{"formula": "AgLiWO4", "sg": "I-4, no. 82", "case": "at the lattice parameters of NaLiWO4", "xc": "evGW0@r2SCAN", "calculated Eg [eV]": 4.87}
{"formula": "C3H6N10O3", "sg": "P1, no. 1", "case": "at 8 GPa", "xc": "DD-r2SCANH", "calculated Eg [eV]": 2.82}
{"formula": "MgCd3Zr4Bi4", "sg": "Amm2, no. 38", "xc": "r2SCAN meta-GGA", "calculated Eg [eV]": 0.00}
{"formula": "full-Heusler ZrCo2Ga", "case": "under biaxial strain of +1% in the (001) plane", "xc": "DFT-LDA", "calculated Eg [eV]": 0.00}
{"formula": "Rh3VAs4", "sg": "Pm, no. 6", "xc": "HSE06 hybrid DFT", "calculated Eg [eV]": 0.00}
{"formula": "copper cadmium tin selenide", "sg": "C2, no. 5", "xc": "HSE06 hybrid DFT", "calculated Eg [eV]": 0.59, "experimental value": "Cu2CdSnSe4 (tetragonal, I-42m): band gap 0.96 eV"}
{"formula": "RbCuWO4", "sg": "I-4, no. 82", "case": "under biaxial strain of +3% in the (001) plane", "xc": "DD-r2SCANH", "calculated Eg [eV]": 4.26}
{"formula": "FePt3Mg2", "sg": "P4/mmm", "xc": "HSE06 hybrid DFT", "calculated Eg [eV]": 0.00}
{"formula": "CoPtCu6", "sg": "P-6m2, no. 187", "xc": "rMS-RPBEl", "calculated Eg [eV]": 0.00}
{"formula": "GaAl3P4", "sg": "Pmm2", "case": "-1.5% biaxial strain in the (100) plane", "xc": "GW (G₀W₀@r2SCAN)", "calculated Eg [eV]": 2.28}
{"formula": "Nb4Ag", "sg": "Fmmm", "xc": "DFT (PBEsol)", "calculated Eg [eV]": 0.00}
{"formula": "Sc4ZrS", "sg": "C2/c, no. 15", "case": "at 1 GPa", "xc": "DFT-LDA", "calculated Eg [eV]": 0.00}
{"formula": "Na2NbVS4", "sg": "P-6m2, no. 187", "xc": "r2SCAN meta-GGA", "calculated Eg [eV]": 0.26}
{"formula": "BaIn4Bi2", "sg": "C2/m, no. 12", "xc": "r2SCAN meta-GGA", "calculated Eg [eV]": 0.00}
{"formula": "tetragonal dichromium boride", "xc": "PBEsol+DMFT", "calculated Eg [eV]": 0.00, "experimental value": "band gap 0 eV (tetragonal, metallic, no gap)"}
{"formula": "Fr4Mg2Se3S", "sg": "Cm, no. 8", "xc": "DFT (PBEsol)", "calculated Eg [eV]": 1.92}
{"formula": "aluminum arsenate", "sg": "C2221, no. 20", "case": "at the lattice parameters of GaAsO4", "xc": "HSE06 hybrid DFT", "calculated Eg [eV]": 6.22}
{"formula": "MgZnSn2P4O16", "sg": "C2/m, no. 12", "case": "under biaxial strain of -1.5% in the (001) plane", "xc": "DFT (PBEsol)", "calculated Eg [eV]": 2.85}
{"formula": "Ba4Al2Ge2AsP", "sg": "Pm, no. 6", "xc": "r2SCANh", "calculated Eg [eV]": 0.72}
{"formula": "CaMgTeSO8", "sg": "P3m1, no. 156", "xc": "HSE06 hybrid DFT", "calculated Eg [eV]": 4.69}
{"formula": "LaYAg3Zn", "sg": "Cm, no. 8", "xc": "MGGAC", "calculated Eg [eV]": 0.00}
{"formula": "C13H6F4O4Se", "sg": "P212121, no. 19", "xc": "r2SCAN+D3(BJ)", "calculated Eg [eV]": 2.75}
{"formula": "epsilon-tricobalt nitride", "case": "under biaxial strain of -1.5% in the (11-20) plane", "xc": "DFT (PBEsol)", "calculated Eg [eV]": 0.00}
{"formula": "C5H4Cl2OS2", "sg": "C2/c, no. 15", "xc": "DD-r2SCANH+SOC", "calculated Eg [eV]": 5.44}
{"formula": "Pb3Hg2S2Te3", "sg": "Cm, no. 8", "case": "uniaxial strain ∥ [010]: +1.6%", "xc": "DFT (PBEsol)", "calculated Eg [eV]": 0.00}
{"formula": "C7H5NO5", "sg": "P-1", "case": "+0.75% biaxial strain in the (001) plane", "xc": "HSE06+D3", "calculated Eg [eV]": 3.65}
{"formula": "C2F4", "sg": "P21/c", "case": "at 2 GPa", "xc": "HSE06+D3", "calculated Eg [eV]": 6.73}
{"formula": "LaOs2Ga2C", "sg": "P4/mmm", "xc": "HSE06 hybrid DFT", "calculated Eg [eV]": 0.00}
{"formula": "YAuSnS3", "sg": "Cmcm, no. 63", "case": "(001) biaxial strain, ε∥ = +1.5%, ε⊥ = 0", "xc": "HSE06 hybrid DFT", "calculated Eg [eV]": 1.52}
{"formula": "Hg2Zn5Se2Te5", "sg": "R3m, no. 160", "xc": "r2SCAN meta-GGA", "remark": "doubtful: the gap is so narrow that the bands may be crossed or inverted", "calculated Eg [eV]": 0.03}
{"formula": "CdPtSn", "sg": "F-43m, no. 216", "case": "at the lattice parameters of MgPtSn", "xc": "r2SCAN meta-GGA", "calculated Eg [eV]": 0.00}
{"formula": "Ga5N2As3", "sg": "R3m, no. 160", "xc": "AM05", "calculated Eg [eV]": 0.00}